First-principles data

| Crystal | Symmetry | System | Functional | Remark | Ionization potential (IP) [eV] |
|---|---|---|---|---|---|
| monoclinic AuKS3(001) | #15 | t_film = 13.8 Å | WC | - | 4.82 |
| CsSnS3 | P-1 | (110) surface, 7.2 Å film | r²SCAN | - | 5.24 |
| InGa2TeSe2 | Cm | sheet, 2 layers | r2SCAN+D3(BJ) | doubtful | 5.26 |
| Fr2MgF4 | I4/mmm | (100) surface, 8.4 Å film | HISS | - | 8.06 |
| orthorhombic CuAgS(100) | #62 | t_film = 11.9 Å | PBEsol | - | 3.54 |
| monoclinic PdBaO3(100) | #12 | t_film = 9.7 Å | r2SCAN+SOC | - | 3.97 |
| orthorhombic MgTe(010) | #59 | t_film = 14.0 Å | HISS+SOC | - | 6.37 |
| BaScAuSe3 | P21/m | (010) surface, 8.1 Å film | PBEsol | - | 4.93 |
| tetragonal SnCs2Br4I2(100) | #139 | t_film = 11.9 Å | HISS | - | 7.39 |
| rhombohedral Bi2Se2Te | #160 | 2D slab, 3-layer-thick film | HSE06+D3 | doubtful | 4.81 |
| rhombohedral CrZnLa2O6(11-20) | #148 | t_film = 5.5 Å | r²SCAN | - | 4.60 |
| ZrBrCl | - | neutral chlorine-on-bromine antisite defect in a sheet, simulation box of 36 atoms | SCAN+rVV10 | doubtful | 4.18 |
| monoclinic CoSBr | #12 | 2D slab, layer number N = 1 | vdW-DF3-opt2 | - | 5.81 |
| orthorhombic MgSrGe(001) | #62 | t_film = 4.2 Å | HISS | - | 2.49 |
| orthorhombic MgCaGe(100) | #62 | t_film = 18.5 Å | HSE06 | - | 2.23 |
| tetragonal TaCs3O4(100) | #121 | t_film = 12.2 Å | r²SCAN | - | 4.59 |
| beta-SrHN(010) | - | t_film = 7.8 Å | vdW-DF-cx | - | 3.18 |
| cubic CaSrGe(110) | #216 | t_film = 13.0 Å | PBEsol+D3(BJ) | - | 2.39 |
| trigonal MnS2 | #164 | 2D slab, 2-layer-thick film | r2SCAN+rVV10 | - | 6.01 |
| hexagonal BeLiAs(11-20) | #186 | t_film = 9.6 Å | PBEsol+D3(BJ) | - | 3.90 |
| hexagonal NaGeP(11-20) | #186 | t_film = 10.9 Å | r2SCAN+rVV10 | - | 3.70 |
| monoclinic TaKO3(010) | #15 | t_film = 10.6 Å | r²SCAN | - | 6.31 |
| monoclinic ordered PtS1.5Se0.5 | #10 | 2D slab, 2-layer-thick film | optB88-vdW | - | 5.66 |
| monoclinic Ga4InNAs4(010) | #8 | t_film = 7.8 Å | r2SCAN+D3(BJ)-ATM | - | 5.28 |